DFT results

Calculations on an O atom (bonded to 1 In, 1 Ga and 1 Zn; 3.27 Å from the defect) at an O vacancy (charge 0; the missing O was bonded to 1 In, 1 Ga and 1 Zn; nearest metals Ga at 1.5 Å, Zn at 1.7 Å, In at 2.3 Å, Zn at 3.0 Å and Zn at 3.2 Å) in amorphous InGaZnO₄ with a low mass density of 5.24 g cm⁻³ with LAK on r²SCAN geometries (remark: such values missed their lab check; a learned potential made the glass; the structure isn't a minimum in HSE06) yield a ¹⁷O QCC (C_Q) of 4.59 MHz.